formula, case, functional, remark, result
a-InGaZnO4 cooled at a rate of 3 × 10¹² K/s, "In atom (bonded to 5 O; to 6 O without the defect; 2.29 Å from the defect) at an O vacancy (charge +2; the missing O was bonded to 3 In; nearest metals In at 1.9 Å, In at 2.3 Å, In at 2.3 Å, Ga at 3.0 Å and Ga at 3.5 Å)", LAK on r²SCAN geometries, "such values missed their lab check, which had only other elements; a learned potential made the glass", ¹¹⁵In NMR quadrupolar coupling parameter C_Q 202 MHz
amorphous In-Ga-O with In:Ga = 3:1, "In atom (neighbours O at 2.07, 2.14, 2.20, 2.21 and 2.27 Å; H at 1.83 Å; nearest metal In at 3.04 Å; 1.83 Å from the defect) at an O vacancy holding two H (charge 0; as two H on metals; the missing O was bonded to 3 In; nearest metals In at 1.9 Å, In at 2.1 Å, In at 2.1 Å, In at 3.7 Å and In at 3.7 Å)", HSE06 on r²SCAN geometries, "such values missed their lab check, which had only other elements; a learned potential made the glass", ¹¹⁵In NMR quadrupolar coupling parameter C_Q -219 MHz; EFG asymmetry parameter η 0.57
"amorphous multicomponent oxide with In, Ga and Zn cations in a mole ratio of 2:1:1", "In atom (with a share of the trapped electrons; neighbours O at 2.14, 2.20, 2.26, 2.26 and 2.40 Å; nearest metal Zn at 2.85 Å; 2.25 Å from the defect) at an O vacancy (charge 0; the missing O was bonded to 2 In, 1 Ga and 1 Zn; nearest metals Zn at 1.4 Å, In at 2.3 Å, In at 2.4 Å, Ga at 2.4 Å and Zn at 3.5 Å)", HSE06 on r²SCAN geometries, "such values missed their lab check, which had only other elements; a learned potential made the glass; it may ionize in a larger cell", ¹¹⁵In NMR quadrupolar coupling parameter C_Q -252 MHz; EFG asymmetry parameter η 0.61
"amorphous multicomponent oxide with In, Ga and Zn cations in a mole ratio of 3:1:2", "In atom (bonded to 5 O at 2.08 to 2.23 Å) (the lower in coupling of 2 such), pristine, quenched model 1", LAK on r²SCAN geometries, "such values missed their lab check, which had only other elements; a learned potential made the glass", ¹¹⁵In NMR quadrupolar coupling parameter C_Q -129 MHz
"amorphous multicomponent oxide with In, Ga and Zn cations in a mole ratio of 3:1:1", "In atom (bonded to 5 O at 2.06 to 2.38 Å), pristine, quenched model 1", LAK on r²SCAN geometries, "such values missed their lab check, which had only other elements; a learned potential made the glass", ¹¹⁵In NMR quadrupolar coupling parameter C_Q 218 MHz
"amorphous multicomponent oxide with In, Ga and Zn cations in a mole ratio of 4:1:1", "In atom (bonded to 5 O and 1 H; to 5 O without the defect; 2.10 Å from the defect) at an O vacancy holding one H (charge +1; as H on metal; the missing O was bonded to 3 In and 1 Zn; nearest metals Zn at 1.9 Å, In at 2.1 Å, In at 2.2 Å, In at 2.4 Å and In at 3.6 Å)", r2SCAN, "such values missed their lab check, which had only other elements; a learned potential made the glass", ¹¹⁵In NMR quadrupolar coupling parameter C_Q 214 MHz; EFG asymmetry parameter η 0.71
amorphous In-Zn oxide (In:Zn = 1:5), "In atom (bonded to 5 O; 3.74 Å from the defect) at an O vacancy holding two H (charge +2; as one H on metal and a hydroxyl; the missing O was bonded to 1 In and 3 Zn; nearest metals Zn at 1.9 Å, Zn at 2.2 Å, In at 2.3 Å, Zn at 2.8 Å and Zn at 3.1 Å)", LAK on r²SCAN geometries, "such values missed their lab check, which had only other elements; a learned potential made the glass", ¹¹⁵In NMR quadrupolar coupling parameter C_Q 245 MHz
amorphous In-Zn-O with In:Zn = 1:1, "In atom (bonded to 6 O at 2.10 to 2.36 Å), pristine, quenched model 1", HSE06 on r²SCAN geometries, "such values missed their lab check, which had only other elements; a learned potential made the glass; the sign means little, as η is near 1", ¹¹⁵In NMR quadrupolar coupling parameter C_Q 166 MHz
"amorphous multicomponent oxide with In, Ga and Zn cations in a mole ratio of 4:2:3", "In atom (with a share of the trapped electrons; neighbours O at 2.08, 2.13 and 2.17 Å; nearest metal In at 2.84 Å; 1.72 Å from the defect) at an O vacancy (charge 0; the missing O was bonded to 2 In and 2 Zn; nearest metals In at 1.7 Å, In at 2.2 Å, Zn at 2.2 Å, Zn at 2.6 Å and In at 3.4 Å)", LAK on r²SCAN geometries, "such values missed their lab check, which had only other elements; a learned potential made the glass", ¹¹⁵In NMR quadrupolar coupling parameter C_Q -223 MHz; EFG asymmetry parameter η 0.49
"amorphous multicomponent oxide with In, Ga and Zn cations in a mole ratio of 10:1:1", "In atom (with a share of the trapped electrons; neighbours O at 2.06, 2.14 and 2.19 Å; nearest metal In at 3.07 Å; 3.76 Å from the defect) at interstitial H (charge -1; as a hydroxyl; nearest metals In at 2.6 Å, In at 2.7 Å, In at 2.7 Å, In at 2.8 Å and In at 2.9 Å)", r2SCAN, "such values missed their lab check, which had only other elements; a learned potential made the glass; it may ionize in a larger cell; metals trap two of the electrons, and in HSE06 such forms are almost never as stable as charge +1", ¹¹⁵In NMR quadrupolar coupling parameter C_Q -185 MHz; EFG asymmetry parameter η 0.60
amorphous In-Zn-O with In:Zn = 2:1, "In atom (neighbours O at 2.12, 2.18, 2.23, 2.28 and 2.30 Å; H at 1.91 Å; nearest metal In at 3.15 Å; 1.91 Å from the defect) at interstitial H (charge -1; as H on metal; nearest metals In at 1.9 Å, In at 1.9 Å, In at 3.0 Å, In at 3.1 Å and In at 3.4 Å)", LAK on r²SCAN geometries, "such values missed their lab check, which had only other elements; a learned potential made the glass; the structure isn't a minimum in HSE06; usually not the lowest form at this charge", ¹¹⁵In NMR quadrupolar coupling parameter C_Q -228 MHz; EFG asymmetry parameter η 0.23
"amorphous multicomponent oxide with In, Ga and Zn cations in a mole ratio of 2:2:1", "In atom (bonded to 5 O; 3.01 Å from the defect) at interstitial H (charge -1; as a hydroxyl; nearest metals Zn at 2.5 Å, In at 2.6 Å, In at 2.6 Å, Zn at 2.9 Å and Ga at 3.0 Å)", HSE06 on r²SCAN geometries, "such values missed their lab check, which had only other elements; a learned potential made the glass; metals trap two of the electrons, and in HSE06 such forms are almost never as stable as charge +1; includes a lasting rearrangement of the glass", ¹¹⁵In NMR quadrupolar coupling parameter C_Q -161 MHz